| Compound | Case | Method | Remark | net Bader charge of the core-ionized carbon atom, core-hole charge included [e] | Extra electrons in the adsorbate's Bader volumes with the core hole relative to the ground state (overestimate of charge transfer) |
|---|---|---|---|---|---|
| surface of dried amorphous SiO2, with exposed Si atoms under strain and 1.4 free OH per square nanometre | C atom (in C2F3O2; bonded to 2 O and C) of reacted CF3COOH (split into C2F3O2 (on Si) and H (on O)), adsorption density 0.69 nm⁻² | r²SCAN on r²SCAN+rVV10 geometries | one small patch, and a learned potential made the glass; the surface is metastable, as it has a lower form; other products may be lower; less sure, as electrons probably drifted into a level that the hole pulls down | 0.60 | 0.14 |